Simulation summary

r2SCAN meta-GGA gives ordered Sn₀.₈₇₅Si₀.₁₂₅ (P3m1, #156) (biaxially strained by +0.75% in the (0001) plane) a strain perpendicular to the (0001) plane of -0.317 %.
DFT (PBEsol) predicts that wurtzite AlN (biaxially strained by +1% in the (0001) plane) has a strain perpendicular to the (0001) plane of -0.622 %.
DFT (PBEsol) gives ordered YIn₀.₅Ga₀.₅O₃ (P-6m2, #187) (biaxially strained by +1% in the (0001) plane) a strain perpendicular to the (0001) plane of -1.141 %.
PBE+D3(BJ) gives NbWSe₃Te (P3m1, #156) (biaxially strained by +1.5% in the (0001) plane) a strain perpendicular to the (0001) plane of -0.609 %.
DFT (PBE) gives La₂FeAlO₆ (R-3, #148) (biaxially strained by +0.75% in the (0001) plane) (remark: not the ground state) a strain perpendicular to the (0001) plane of -0.466 %.
DFT (PBEsol) predicts that TaTiSi₂ (R-3m, #166) (biaxially strained by -3% in the (0001) plane) has a strain perpendicular to the (0001) plane of 4.320 %.
DFT (PBEsol) gives NiAs-type MoN (P6₃/mmc, #194) (biaxially strained by -1% in the (0001) plane) a strain perpendicular to the (0001) plane of 0.625 %.
DFT (PBE) predicts that alpha-GaN (biaxially strained by -2% in the (0001) plane) has a strain perpendicular to the (0001) plane of 0.909 %.
DFT (PBEsol) gives TiSiC₂ (R3m, #160) (biaxially strained by +1.5% in the (0001) plane) a strain perpendicular to the (0001) plane of -0.823 %.
PBE+D3(BJ) predicts that TaMoS₂Se₂ (P3m1, #156) (biaxially strained by -2.25% in the (0001) plane) has a strain perpendicular to the (0001) plane of 0.770 %.
DFT (PBEsol) predicts that ordered ZnS₀.₅Se₀.₅ (P3m1, #156) (biaxially strained by -1% in the (0001) plane) has a strain perpendicular to the (0001) plane of 0.654 %.
DFT (PBEsol) predicts that MgGeN₂ (P3m1, #156) (biaxially strained by -1% in the (0001) plane) has a strain perpendicular to the (0001) plane of 0.481 %.